Calculated properties

Q: What does RPBE give for the (0001) surface of EuAgP [P63/mmc]?
A: The ΔE_C (RPBE) is 3.72 eV.

Task: estimate the RPBE result for the (111) surface of LuIr2B2 [Fddd].
Answer: ΔE_C (RPBE) 2.35 eV

Task: estimate the RPBE result for the (2 0 1) surface of Ti-Pd-In compound Ti₂Pd₂In [P4/mbm].
Answer: ΔE_C (RPBE) 1.80 eV

Q: What does RPBE give for the (0 0 1) surface of CoCuGe (cobalt copper germanide) [P4/nmm]?
A: The ΔE_C (RPBE) is 4.01 eV, the E_ads of CH₃ (RPBE) is 1.01 eV and the DFT-RPBE adsorption energy of atomic carbon minus that of CH₃ is 2.99 eV.